When C interstitial defect in the vicinity of the nitrided SiO2/4H-SiC{0001} polar-face interface (0.6 Å into the amorphous SiO2 from interface 2, the C face, (000-1), of 4H-SiC against nitrided SiO2, bonded to 1 N + 1 O + 1 Si at charge +2, bonded to 1 N + 1 O + 2 Si at charge -2) is calculated with HISS (remark: one site in one model; a metastable level in HSE06; its depth differs with its charge; the same calculation in HSE06 missed its lab check), the transition level above valence band of 4H-SiC (+2/+1) is 0.25 eV.

We ran LDA on r²SCAN+rVV10 geometries on a free-standing (112) slab of tetragonal (P42/nmc) ZrO2 with 8 cation layers (reference cell for hkl: 3.6 × 3.6 × 5.2 Å, adsorbate loading per face: 4 H2O per 37 Å²) (remark: the same calculation in r2SCAN+rVV10 missed its lab check; the bare film is only metastable; it may have no barrier to the lower form; only metastable) and found that its energy change from the bare film (per H2O taken up, negative if favorable) is -1.687 eV.

We ran HSE06 on a Ge–F defect pair (Ge_{Al}–F_{O}) in α-alumina (charge +1, spin 1/2, about C1 symmetry, nucleus: O with 3 Al at 1.85 to 1.98 Å and 1 Ge at 2.13 Å, 2.13 Å from the atom with the most spin) (remark: this charge is never the stable one) and found that its principal ¹⁷O hyperfine value (smallest in size) is -56.5 MHz, its principal ¹⁷O hyperfine value (middle in size) is -56.6 MHz, its principal ¹⁷O hyperfine value (largest in size) is -100 MHz and its core-polarization part of the isotropic ¹⁷O hyperfine coupling is 11.1 MHz.

We ran r2SCAN on an N vacancy with added 2 H near the interface of Al2O3 on Al0.25Ga0.75N(0001) (1.5 Å into the Al0.25Ga0.75N from interface 1, the Ga face, (0001), of Al0.25Ga0.75N against Al2O3) (remark: one site in one model; its depth differs with its charge; the same calculation in HSE06 missed its lab check) and found that its transition level above valence band of Al0.25Ga0.75N (+3/+1) is 1.52 eV.

We ran HSE06 on an O vacancy near the HfO2/In-terminated InP(001) interface (3.3 Å into the amorphous HfO2 from interface 1, the upper cation-terminated (001) face of InP against HfO2, at a site bonded to 4 Hf) (remark: one site in one model; one charge is only metastable; not converged with the cell's size; a lower structure may be missing; this method missed its lab check) and found that its transition level above valence band of InP (+2/+1) is 4.69 eV, its transition level below conduction band of InP (+2/+1) is -3.37 eV, its transition level above valence band of amorphous HfO2 (+2/+1) is 6.38 eV, its transition level below conduction band of amorphous HfO2 (+2/+1) is -0.82 eV, its transition level above valence band of InP (+2/0) is 3.33 eV and its transition level below conduction band of InP (+2/0) is -2.01 eV.

We ran optB88-vdW on rev-vdW-DF2 geometries on an ordered monolayer of the aminosilane C16H37NSi (O-H* + R-SiMe2(NMe2) → O-SiMe2R* + HNMe2, R = dodecyl) on hydroxylated rutile SnO2(110), with 4.7 terminal OH and 4.7 bridging OH per nm² (2.33 × 10¹⁴ molecules/cm², 1 per cell) (remark: not checked against measurements; sensitive to the slab's thickness) and found that its reaction energy per molecule (from the uncoated surface and the gas, negative if favourable) is -2.01 eV.

We ran rev-vdW-DF2 on an ordered monolayer of the silanetriol C11H27NO3Si (O-H* + R-Si(OH)3 → O-Si(OH)2R* + H2O, R = 11-aminoundecyl) on 4H-polytype SiC(0001) with every topmost Si atom bearing one OH (3.49 × 10¹⁴ molecules/cm², 2 per cell) (remark: this kind of calculation missed its lab check; on the hexagonally stacked one of this polytype's two terraces; such tilts were far too large; the silanes aren't cross-linked) and found that its mean tilt of the tails from the surface normal is 49.5 degrees.

We ran r²SCAN+rVV10 on the band of the symmetric C-H stretch of CH3 bonded to O (2 modes per cell) at the reacting site after the step Si-H* + SiPh(OMe)3 → Si-SiPh(OMe)2* + MeOH on H–Si(100)(2×1) with one Si–H bond per dimer atom (1.2 nm² per periodic cell) (remark: the product may have lower forms) and found that its harmonic wavenumber (intensity-weighted mean) is 2972 cm-1, its anharmonic wavenumber (Morse estimate) is 2838 cm-1 and its harmonic wavenumber with D in place of H is 2132 cm-1.